Simulation summary

According to r²SCAN+U, CoO8S2Sr (R-3, No. 148) has a ΔE_f of -2.01 eV per atom.
At the r²SCAN+rVV10 level, Br6LiSnTl (P-31c, No. 163) shows a ΔE_f of -1.00 eV per atom.